HSE06 gives YInSe2 (space group R3m) a mean atomic volume of 29 Å3/atom.
PBEsol gives ordered Mg0.5Cd0.5Te (space group P-4m2, tetragonal) (at 1.5 GPa) a mean atomic volume of 33 Å3/atom.
r²SCAN gives Ga4AlN5 (space group I-4) a mean atomic volume of 11 Å3/atom.
r²SCAN predicts that ordered Sr0.75Ca0.25Ag2 (space group Cm, monoclinic) has a mean atomic volume of 25 Å3/atom.